Simulation summary

Within r2SCAN with the coupling to phonons, Sc4CON2 (space group R-3m) (spin-orbit: if heavy) is found to have an electronic heat capacity coefficient calculated with r2SCAN, after any correction for spin-orbit interaction of 3.74 mJ/(mol K²). Within r2SCAN, Mg6Pd3Sn (space group Cmmm) is found to have a theoretical band gap of 0.00 eV.